DFT results

At the r2SCAN level, an O atom (bonded to 2 Ga and 1 Zn; 2.82 Å from the defect) at an O vacancy (charge 0; the missing O was bonded to 1 In and 2 Ga; nearest metals Ga at 1.6 Å, In at 1.7 Å, Ga at 2.8 Å, Ga at 3.2 Å and Ga at 3.6 Å) in amorphous In-Ga-Zn oxide (In:Ga:Zn = 2:3:1) (remark: such values missed their lab check; a learned potential made the glass; includes a lasting rearrangement of the glass) shows a ¹⁷O QCC (C_Q) of 4.85 MHz and an asymmetry parameter of the nuclear quadrupole interaction of 0.44.
According to LAK on r2SCAN geometries, an O atom (bonded to 2 In and 1 Ga; 3.32 Å from the defect) at an O vacancy holding one H (charge -1; as H on metal; the missing O was bonded to 1 In, 1 Ga and 2 Zn; nearest metals Ga at 1.8 Å, Zn at 2.1 Å, In at 2.4 Å, Zn at 2.7 Å and Ga at 3.2 Å) in a-In–Ga–Zn–O with cation ratio In:Ga:Zn = 3:2:1 (remark: such values missed their lab check; a learned potential made the glass; it may ionize in a larger cell; metals trap two of the electrons, and in HSE06 such forms are almost never as stable as charge +1) has a ¹⁷O QCC (C_Q) of 3.71 MHz.